First-principles data

compound, space group, case, method, remark, result, expt.
α-cristobalite SiO2, P41212, -, optB86b-vdW, -, computed E_g 5.7 eV, "SiO2 (amorphous, fused silica): band gap = 9.0 eV (298 K)"
CaCdBr4, P2/m, -, PBE+D4, without LO-TO splitting, ω_max(Γ) 224 cm-1, -
GaAl5P3As3, P3m1, -, GFN1-xTB (tight binding), -, V/N 22 Å³ per atom, -
ordered GaTe0.5Se0.5, -, nanosheet, GGA-PBEsol, doubtful, VBM depth below vacuum 5.1 eV, -
ordered Hf0.5Zr0.5GeSe4, C222, at 2 GPa, GGA-PBE, -, V/N 26 Å³ per atom, -
BiNbO4 (bismuth niobate), Cmmm, -, mBJ, -, electron effective mass 0.72 m₀, -
YSc7N8, Cmmm, -, SevenNet-0 (machine-learned potential), -, E_f -1.9 eV per atom, -
rhombohedral bismuth ferrite, -, +2.25% biaxial strain in the (0001) plane, GGA-PBEsol, -, computed E_g 0.8 eV, -